Simulation summary

PAsO4 (space group Pnma, orthorhombic), isolated sheet, 1 monolayer
functional: HSE06@PBE
electron affinity: 3.9 eV

HfTiO4 (space group I-4m2, tetragonal), (100) face, film thickness 5.8 Å
functional: HSE06
electron affinity: 3.5 eV

InAlPAs (space group P3m1, trigonal), (11-20) face, film thickness 4.1 Å
functional: HSE06
electron affinity: 3.4 eV

BiSbI6 (space group R3, rhombohedral), isolated sheet, N = 3 layers
functional: r²SCAN+rVV10
electron affinity: 3.9 eV

Ga3AlSb4 (space group Cm, monoclinic), (010) face, film thickness 10.8 Å
functional: HSE03
electron affinity: 4.0 eV

GeBiSbTe4 (space group R3m, rhombohedral), isolated sheet, N = 2 layers
functional: LDA
electron affinity: 4.3 eV

In2Al2N3P (space group Cm, monoclinic), (010) face, film thickness 7.0 Å
functional: r²SCAN
electron affinity: 4.2 eV

Cd2HgSeTe2 (space group P3m1), (11-20) surface, 9.0 Å film
functional: PBEsol
electron affinity: 4.2 eV

WMoS4 (space group C2/m, monoclinic), isolated sheet, N = 2 layers
functional: LDA
electron affinity: 4.4 eV

Pb5Se4Te (space group C2/m, monoclinic), (100) face, film thickness 12.6 Å
functional: optB86b-vdW
electron affinity: 4.1 eV

Ga5P2As3 (space group Cm, monoclinic), (010) face, film thickness 5.9 Å
functional: PBEsol
electron affinity: 5.0 eV

W2Mo2Se3STe4, isolated sheet
functional: PBEsol
remark: doubtful
electron affinity: 4.3 eV

GeSc2Se2Te2 (space group Imm2, orthorhombic), (100) face, film thickness 8.3 Å
functional: r²SCAN
electron affinity: 4.0 eV

rock-salt BaS (space group Fm-3m), (110) surface, 20.2 Å film
functional: PBEsol
electron affinity: 2.3 eV
experiment: BaS (cubic, Fm-3m): electron affinity 0.84 eV (800 K)

SrGaSiH (space group P3m1, trigonal), (11-20) face, film thickness 4.2 Å
functional: HSE06@PBE
electron affinity: 3.0 eV

Tl2O, N replacing O (NO) in a sheet, 1 out of 12
functional: LDA
electron affinity: 4.6 eV

CdZnO2 (space group R3m, rhombohedral), (11-20) face, film thickness 3.4 Å
functional: PBE
electron affinity: 4.0 eV

Al3N2As (space group Imm2, orthorhombic), (100) face, film thickness 4.9 Å
functional: r²SCAN+SOC
electron affinity: 3.9 eV

CrIBr2, sheet
functional: PBEsol
electron affinity: 4.5 eV

Na3LiS4 (space group P-6m2, hexagonal), (11-20) face, film thickness 6.5 Å
functional: PBEsol
electron affinity: 3.0 eV

Zn2SeTe (space group P3m1, trigonal), (11-20) face, film thickness 6.3 Å
functional: LDA
electron affinity: 3.8 eV

Bi2Sb4Te9, neutral Te-site vacancy (VTe) (site 8 of 9) in a sheet, cell size N_atoms = 30
functional: LDA
electron affinity: 4.6 eV

GeSiO4 (space group P21/c), (010) surface, 8.7 Å film
functional: PBE
electron affinity: 5.6 eV

SnBeS2 (space group Cm), sheet, 2 layers
functional: LDA
remark: doubtful
electron affinity: 4.7 eV

PbS (space group P63mc, hexagonal), (10-10) face, film thickness 14.2 Å
functional: PW91
electron affinity: 4.3 eV
experiment: PbS (Fm-3m): electron affinity 4.6 eV (300 K)

CuNbO3 (space group R-3c, rhombohedral), (11-20) face, film thickness 10.3 Å
functional: PBEsol
electron affinity: 4.7 eV

Al2CTe (space group R3m, rhombohedral), (11-20) face, film thickness 5.4 Å
functional: PBE
electron affinity: 4.2 eV

BaHfTe3 (space group Pnma), (100) surface, 8.0 Å film
functional: PBE0@PBE
electron affinity: 3.8 eV

SbGaSe2S, isolated sheet
functional: PBEsol
remark: doubtful
electron affinity: 4.9 eV

CaMgC2N4 (space group C2/m, monoclinic), (010) face, film thickness 3.4 Å
functional: PBE
electron affinity: 1.7 eV

InAlAsSb (space group R3m, rhombohedral), (11-20) face, film thickness 8.6 Å
functional: LDA
electron affinity: 4.3 eV

SrH2 (space group Fm-3m, cubic), (111) face, film thickness 10.2 Å
functional: LDA
electron affinity: 3.0 eV